Computed values

| compound | space group | method | calculated DD-RSH-CAM minimum direct gap minus fundamental gap [eV] |
|---|---|---|---|
| KYP2O7 | P21/m | DD-RSH-CAM with spin-orbit coupling | 0.00 |
| orthorhombic ZnCd2S3 | #44 | DD-RSH-CAM with spin-orbit coupling | 0.00 |
| tetragonal VLaO4 | - | DD-RSH-CAM with spin-orbit coupling | 0.03 |
| wurtz-stannite MgCu2SiSe4 | - | DD-RSH-CAM with spin-orbit coupling | 0.00 |
| orthorhombic HgMg2S3 | #43 | DD-RSH-CAM with spin-orbit coupling | 0.00 |
| orthorhombic BaSi2 | - | DD-RSH-CAM with spin-orbit coupling | 0.12 |
| orthorhombic AlCa3As3 | #62 | DD-RSH-CAM with spin-orbit coupling | 0.00 |
| B3 BeSe | - | DD-RSH-CAM with spin-orbit coupling | 2.02 |
| rh-In2O3 | - | DD-RSH-CAM with spin-orbit coupling | 0.00 |
| hexagonal Ti3Mg2O8 | #186 | DD-RSH-CAM | 0.15 |
| orthorhombic AlCl3 | #63 | DD-RSH-CAM | 0.05 |
| perovskite LuLaO3 | - | DD-RSH-CAM with spin-orbit coupling | 0.00 |
| cubic ordered Mg0.75Cd0.25S | #215 | DD-RSH-CAM with spin-orbit coupling | 0.00 |
| orthorhombic CuLaSrS3 | #63 | DD-RSH-CAM with spin-orbit coupling | 0.28 |
| chalcopyrite CdGeP2 | I-42d | DD-RSH-CAM with spin-orbit coupling | 0.00 |
| α-V2Zn2O7 | #15 | DD-RSH-CAM with spin-orbit coupling | 0.15 |
| orthorhombic CaSrGe | #62 | DD-RSH-CAM with spin-orbit coupling | 0.02 |
| tetragonal HfBaN2 | #129 | DD-RSH-CAM with spin-orbit coupling | 0.00 |
| orthorhombic Cs2SiP2 | #72 | DD-RSH-CAM with spin-orbit coupling | 0.37 |
| trigonal ordered CdSe0.5S0.5 | #156 | DD-RSH-CAM with spin-orbit coupling | 0.00 |
| orthorhombic CdMg2Te3 | #36 | DD-RSH-CAM with spin-orbit coupling | 0.00 |
| monoclinic In2Ag2GeSe6 | #9 | DD-RSH-CAM with spin-orbit coupling | 0.00 |
| rhombohedral TaNaN2 | #166 | DD-RSH-CAM with spin-orbit coupling | 0.67 |
| Cd2UO5 | C2/c | DD-RSH-CAM with spin-orbit coupling | 0.00 |
| wurtzite-derived MoZn3N4 | - | DD-RSH-CAM with spin-orbit coupling | 0.24 |
| monoclinic WBaN3 | #14 | DD-RSH-CAM with spin-orbit coupling | 0.04 |
| LaRhO3 | Pnma | DD-RSH-CAM with spin-orbit coupling | 0.00 |
| Zn2GeO4 | Pnma | DD-RSH-CAM with spin-orbit coupling | 0.00 |
| orthorhombic SnCaSr | #62 | DD-RSH-CAM with spin-orbit coupling | 0.00 |
| TiBr4 | P21/c | DD-RSH-CAM with spin-orbit coupling | 0.03 |
| cubic Mg3N2 | - | DD-RSH-CAM | 0.00 |
| tetragonal Sn2Ni2NbSc | #122 | DD-RSH-CAM with spin-orbit coupling | 0.00 |